Simulation summary

Calculations on tetragonal CuBa2SbO6 (I4/mmm) with r2SCAN (remark: has imaginary modes; without LO-TO splitting) yield a highest phonon wavenumber at q = 0 (without LO–TO splitting) of 706 cm^-1.